Calculated properties

[HSE] bixbyite indium(III) oxide, substitutional Pd impurity at the In site (Pd_{In}), charge 0, spin 1/2, on the In site with 6 O at a mean 2.18 Å, about Ci symmetry, nucleus: In with 6 O at 2.12 to 2.23 Å, 3.81 Å from the atom with the most spin, mean of 2 alike: quadrupole coupling eQVzz/h of ¹¹⁵In = -121 MHz, field-gradient asymmetry η = 0.75, net spin on the atom (in its Voronoi cell) = 0.001 electrons